hcp elemental ruthenium (space group No. 194) ([112̄0] axis strained uniaxially by +0.75%) was studied in PBEsol+DMFT, where its calculated band gap equals 0.00 eV. In experiments on unstrained Ru (hexagonal, P63/mmc), the band gap is 0 eV (a metal, no gap). Ce₂Cl₂Ge (space group No. 164) (under an applied pressure of 2 GPa) was studied in HSE06+D3(BJ) (remark: doubtful), where its calculated band gap equals 0.43 eV. Within r2SCAN meta-GGA, CuIn₃La₃Pt₂ (space group No. 189) is found to have a volume of 23.8 Å³/atom. CaSnS2 (space group P4/mmm) was studied in r2SCAN meta-GGA (remark: without LO-TO splitting), where its highest zone-center phonon frequency equals 229 cm-1. Within r2SCAN meta-GGA, Cu₂MnSnS₄ (copper manganese tin sulfide) (space group No. 42) is found to have a mean electron effective mass of 0.18 m_e. Cu₂InSn (space group No. 38) was studied in PET-OMat-S (machine-learned potential), where its lowest optical phonon at the zone centre (negative if imaginary) equals 77.51 cm⁻¹. Within r2SCAN meta-GGA, K2SrCd2Te4 (space group C2/m) (-2.4% biaxial strain in the (010) plane, other dimensions held) (remark: doubtful) is found to have a hole mass (harmonic mean over directions) of 0.637 m_e. Al₂CoO₈S (space group No. 65) (+1.6% (001) biaxial strain, out-of-plane dimension fixed) was studied in r2SCAN-L, where its density of states within about 0.4 eV of the Fermi level equals 0.155 states/eV per atom, its spin polarisation near the Fermi level equals -68.48 % and its largest spin moment on one atom equals 0.672 μB.